DFT results

## SbScSe$_2$Te, 2D form, biaxial strain ε$_∥$ = +2%
RPBE results
remark: doubtful
E$_{vac}$ − E$_{VBM}$: 6.04 eV

## KLaO$_6$Ru$_2$ [I$\bar{4}$2m, tetragonal]
LDA results
electronic density of states near the Fermi level (within about 0.2 eV): 0.734 states/eV per atom
spin polarization P close to the Fermi level: -7.46 %
maximum local spin moment: 0.879 Bohr magnetons

## LaPb$_3$ [Pm$\bar{3}$m, cubic], keeping the LaIn$_3$ lattice
GGA-PBE results
average nearest-neighbor distance ⟨d$_{NN}$⟩: 3.394 angstrom
average nearest-neighbor distance at the 12-coordinate Pb site: 3.394 angstrom

## MoTe$_4$W, 2D form
GGA-PBE results
work function φ: 4.39 eV